DFT results

crystal  system  functional  remark  quadrupole coupling C_Q of ¹⁷O [MHz]  field-gradient asymmetry η
amorphous phase of In-Ga-Zn-O with 4:2:3 cation stoichiometry  O atom (of a hydroxyl; neighbours In at 2.26 Å (which has 5 O), In at 2.27 Å (6 O), In at 2.31 Å (4 O); H at 0.997 Å; 1.0 Å from the defect) at an O vacancy holding two H (charge +2; as one H on metal and a hydroxyl; the missing O was bonded to 3 In; nearest metals In at 2.0 Å, In at 2.2 Å, In at 2.2 Å, Ga at 3.0 Å and Zn at 3.1 Å)  HSE06 on r2SCAN geometries  such values missed their lab check; a learned potential made the glass  -4.11  0.53